Calculated properties

Nb3Fe8Cu (R3m)
functional: r2SCAN
heat of formation: 0.03 eV/atom

La2BiH2I (P-3m1)
functional: r2SCAN
heat of formation: -1.12 eV/atom